Computed values

baddeleyite (ZrO₂) by vdW-DF-cx (remark: doubtful) => hole mass (harmonic mean over directions) 2.529 m_e
GeSi₂C₃ [P6₃mc] by GFN1-xTB (tight binding) => hole mass (harmonic mean over directions) 1.054 m_e
AlB3N4 [Pmm2], at 2 GPa by GFN1-xTB (tight binding) (remark: doubtful) => hole mass (harmonic mean over directions) 1.340 m_e
AlInN₂ [P3m1] by DFT (PBE) => hole mass (harmonic mean over directions) 0.496 m_e
La₂ZnO₄ [I4/mmm] by DFT (PBEsol) => hole mass (harmonic mean over directions) 0.673 m_e, shear modulus (Hill average) 61.36 GPa, Young's modulus (Hill average) 162.4 GPa, elastic constant C11 250.2 GPa, elastic constant C12 85.26 GPa
ZnSiN₂ [P3m1] by vdW-DF-cx => hole mass (harmonic mean over directions) 0.611 m_e, shear modulus (Hill average) 97.98 GPa, Young's modulus (Hill average) 248.1 GPa, elastic constant C11 313.1 GPa, elastic constant C12 115.9 GPa
ZrGeO4 [I-4m2] by r2SCAN meta-GGA (remark: doubtful) => hole mass (harmonic mean over directions) 4.726 m_e
Mg₂PCl [R3m] by vdW-DF-cx (remark: doubtful: the gap is so narrow that the bands may be inverted) => hole mass (harmonic mean over directions) 0.350 m_e
GaAl3Sb4 [P-4m2] by DFT-LDA => hole mass (harmonic mean over directions) 0.140 m_e
AlScO₃ [R3̄] by WC => hole mass (harmonic mean over directions) 1.978 m_e
GeSi₃ [R3m], uniaxially strained by -2.4% along [0001] by GFN1-xTB (tight binding) (remark: doubtful: the gap is so narrow that the bands may be inverted) => hole mass (harmonic mean over directions) 0.371 m_e
BAlN₂ [P4̄m2], -1% biaxial strain parallel to (001) by PBE+D3(BJ) (remark: doubtful) => hole mass (harmonic mean over directions) 0.725 m_e